Formula; Symmetry; Method; Density of states within about 0.2 eV of the Fermi level [states/eV per atom]
AgAl; P2_13; GGA-PBEsol; 0.214